Simulation summary

1. trigonal Bi2Zn2Ba [P-3m1]: GGA-PBEsol formation energy -0.34 eV/atom
2. Ag6Au2Al [Immm]: GGA-PBEsol formation energy -0.09 eV/atom
3. orthorhombic W9VNb2 [Immm]: GGA-PBEsol formation energy -0.07 eV/atom
4. monoclinic Ga3Al3Zn2Ti4 [Cm]: PET-OMAD-S (machine-learned potential) formation energy -0.44 eV/atom
5. orthorhombic AuTa2 [Fmmm]: HSE (remark: doubtful: it includes the strain energy of another functional's geometry) formation energy -0.12 eV/atom
6. tetragonal SnNbHf [I4/mmm]: PET-OMat-S (machine-learned potential) formation energy -0.29 eV/atom
7. Ca2In3 [Fdd2]: GGA-PBEsol formation energy -0.45 eV/atom
8. monoclinic In4AsP3S4 [Cm]: r²SCAN formation energy -0.39 eV/atom
9. rhombohedral ZrSeHI [R3m]: rev-vdW-DF2 formation energy -1.14 eV/atom
10. Ir2RhAl4 [P2/m]: PET-MAD-S 1.6 (machine-learned potential) formation energy -0.92 eV/atom
11. monoclinic PtTiSe4 [C2/m], 2D slab, 1 layer: rVV10 formation energy -0.57 eV/atom
12. hexagonal InCu5 [P-62m]: GGA-PBEsol formation energy 0.01 eV/atom